Computed values

PbCd₃Se₂S₂ (C2); r2SCAN; theoretical band gap: 1.80 eV
RbCrF₆ (R3̄); LDA+U; theoretical band gap: 1.86 eV
ZrTa2SiC2 (P63mc); PBEsol; theoretical band gap: 0.00 eV
Mg₂Ge₂PBiAs₂ (C2); vdW-DF-cx; theoretical band gap: 0.28 eV
Ga3Al3As4Sb2 (Cm); WC; theoretical band gap: 0.00 eV
HgF (I4/mmm); revM06; theoretical band gap: 3.83 eV
Ca₃LaFe₄C₄ (I4mm); HSE06; theoretical band gap: 0.00 eV
GeSi₇ (I4̄2m), +3% isotropic strain within the (001) plane; PBEsol; theoretical band gap: 0.00 eV
Cd₃Sb₂ (P3̄m1), same cell size and shape as In₃Sb₂; SCAN; theoretical band gap: 0.00 eV
GeSi₃ (Pmmn), +1.5% isotropic strain within the (001) plane; MS2; theoretical band gap: 0.75 eV
Sc₃Sb (Pm3̄n); PBEsol; theoretical band gap: 0.00 eV
Al₄AsSb₃ (Amm2), at a pressure of 2 GPa; HSE06; theoretical band gap: 1.20 eV